crystal	symmetry	system	experiment	theory	result
hexagonal CuKPt<sub>4</sub>	P-6m2	-	-	DFT-r2SCAN	volume per atom 18 Å³ per atom
tetragonal BrLa<sub>5</sub>O<sub>3</sub>Re<sub>2</sub>Sb<sub>2</sub>Si<sub>2</sub>	P4/nmm	-	-	r2SCAN+rVV10	ΔE<sub>f</sub> -2.0 eV atom⁻¹
triclinic AlF<sub>3</sub>	P1	-	AlF3 (R-3c): band gap = 11.0 eV (approximate value)	DFT-HSE06	computed band-gap energy 9.3 eV
Co3Sn7	Im-3m	(310) surface, no spin	-	DFT-r2SCAN	surface energy per unit area 0.6 J m⁻²
UTaC2	P63/mmc	-	-	DFT-r2SCAN	magnetic moment per atom 0.3 μB/atom
tetragonal Mg<sub>3</sub>Sr<sub>4</sub> (110) surface	I4/mmm	-	-	DFT-r2SCAN	surface energy per unit area 0.4 J m⁻²
trigonal Ni<sub>4</sub>O<sub>9</sub>Ta<sub>2</sub> (10-12) surface	P-3c1	-	-	DFT-r2SCAN	surface energy per unit area 1.2 J m⁻²
KTi4GeO2Te2	P4mm	-	-	DFT-r2SCAN	magnetic moment per atom 0.1 μB/atom